crystal  symmetry  system  theory  result  experimental value
BeSiP2  Pca21  temperature: 300  Boltzmann equation in r2SCAN  average lattice thermal conductivity at 300 K (r2SCAN) 92.0 W/(m·K); smallest eigenvalue of the κL tensor at 300 K (r2SCAN-BTE) 82.02 W/(m·K); r2SCAN Boltzmann-transport lattice thermal conductivity anisotropy (highest/lowest direction) at 300 K 1.22; mean phonon Γ/ω at 300 K (r2SCAN BTE) 0.24 %; coherence fraction κC/(κP + κC) at 300 K from r2SCAN BTE calculations 0.32 %  -
AcGaO3  R-3c  (10-14) surface  DFT (r2SCAN)  surface formation energy 1.27 J m⁻²  -
(20-1)-oriented CuLaO3 surface  C2/c  -  r2SCAN+U  surface formation energy 0.76 J m⁻²  -
Al2HgSiAs4  I-42m  temperature: 300, grain: 50  Boltzmann equation in r2SCAN+rVV10  orientation-averaged phonon thermal conductivity at 300 K from r²SCAN Boltzmann transport calculations 7.80 W/(m·K); smallest eigenvalue of the κL tensor at 300 K (r2SCAN-BTE) 7.23 W/(m·K); r2SCAN Boltzmann-transport lattice thermal conductivity anisotropy (highest/lowest direction) at 300 K 1.12; mean phonon Γ/ω at 300 K (r2SCAN BTE) 0.74 %; coherence fraction κC/(κP + κC) at 300 K from r2SCAN BTE calculations 0.98 %; r²SCAN+rVV10 κl,avg at T = 300 K and grain size d = 50 nm 3.1 W/(m·K)  -
beryllium aluminium oxide  Pnma  -  r2SCAN, quasi-harmonic to first order  average linear CTE at 300 K (r2SCAN) 5.7 ppm/°C; r²SCAN mean coefficient of linear thermal expansion (CLTE) between 300 and 1000 K 8.0 ppm/°C; r2SCAN-calculated mean Grüneisen constant at 300 K 1.29; constant-volume thermal pressure coefficient at 300 K from the r2SCAN functional 3.90 MPa/K  linear thermal expansion coefficient 6.3 10⁻⁶/K (alexandrite), Grüneisen parameter 1.272 (olivine, 298 K, ultrasonic pulse)
TaBi2YBa4O12  P2/m  gap: HSE06, wavelength: 589, thickness: 500  r2SCAN with independent particles and HSE06's gap, at long wavelengths  n(0) (IPA) 2.17; IPA birefringence Δn(0) in the static limit 0.162  -
Ga2MgGeN4  I-42m  temperature: 300  DFT (r2SCAN)  lattice thermal conductivity along the c axis at 300 K (BTE, r2SCAN) 91.74 W/(m·K)  -
Sc3Rh4Al  P4/nmm  -  DFT (r2SCAN)  total magnetic moment per atom 0.00 μB/atom  -
PaNb3O10  P6mm  -  r2SCAN+rVV10  mass per unit volume 5.89 g/cm³; energy relative to the most stable decomposition products 68 meV/atom; cohesive energy Ec 7.08 eV per atom  -
ZnTlAlSiAs4  I-4  -  r2SCAN+rVV10  modulus of elasticity in shear 39 GPa; Young's modulus 98 GPa  -
titanium(IV) oxide(B)  C2/m  -  DFT (r2SCAN)  E_form -3.33 eV per atom  TiO2 (phase not stated): formation enthalpy -218 kcal/mol, or -3.151 eV/atom (291 K, crystalline)
SbTe  P-3m1  -  optB86b-vdW  total magnetic moment per atom 0.00 μB/atom  -
Bi3LuSr3  R3c  -  r2SCAN's bands fitted to HSE06's (with spin-orbit coupling)  HSE06+SOC band gap of the bands used 0.35 eV  -
ThOsSe2S  Pnma  -  HSE06+D3  total magnetic moment per atom 0.00 μB/atom  -
NiBa3O4  I4/mmm  -  r2SCAN+rVV10  atomic volume 17.0 Å3/atom  -
ZrRhBi  P63mc  temperature: 300  Boltzmann equation in PET-MAD, on a structure that the potential relaxed and DFT didn't  directionally averaged lattice contribution to the thermal conductivity at 300 K (MLFF + BTE) 4.38 W/(m·K); lattice contribution to the thermal conductivity at 300 K, maximum over all directions (Boltzmann transport, machine-learnt potential) 4.83 W/(m·K); lowest directional lattice thermal conductivity at 300 K from the Boltzmann transport equation with a machine-learning interatomic potential 3.48 W/(m·K); ratio of maximum to minimum directional lattice thermal conductivity at 300 K from the Boltzmann transport equation with a machine learning interatomic potential 1.39; Tr(κL)/3 of the isotope-pure crystal at 300 K from the phonon Boltzmann equation with an ML interatomic potential 4.40 W/(m·K); phonon ⟨Γ/ω⟩ at 300 K (MLIP, BTE) 1.00 %  -
Ga2Si3Se2  P-3m1  -  r2SCAN+rVV10  total magnetic moment per atom 0.00 μB/atom  -
ScAgTe2  C2/m  -  AMSET without the carriers' screening of phonons (r2SCAN's bands fitted to HSE06's, with spin-orbit coupling)  fraction of electron scattering due to polar phonons in the pure crystal at 900 K 96 %; n-type power factor anisotropy at 900 K (AMSET, best-axis peak over worst-axis value at the same doping) 3.8; maximum n-type power factor along the best axis at 900 K (AMSET) 29.2 μW/(cm K²); AMSET n-type conductivity at 900 K for n = 10¹⁹ cm⁻³ 15 S/cm; electron mobility at n = 10¹⁹ cm⁻³ and 900 K (AMSET) 9 cm² V⁻¹ s⁻¹  -
dicalcium cuprate  Immm  -  r2SCAN+U  E_form -2.48 eV per atom  -
PbTlLiO4  Imma  -  DFT (r2SCAN)  total magnetic moment per atom 0.00 μB/atom  -
Cu2LiSi  Fm-3m  -  isotropic Eliashberg theory in PBEsol  isotropic Migdal–Eliashberg critical temperature 0.0 K  -
ordered Sn0.5Si0.5O2  I4_1/amd  -  DFT (r2SCAN)  bulk modulus B0 225 GPa  -
In3LuNa2Te6  P-3m1  -  r2SCAN+rVV10  total magnetic moment per atom 0.00 μB/atom  -
AlSi3C3N  P3m1  -  hybrid DFT (HSE06)  calculated energy band gap 3.58 eV  -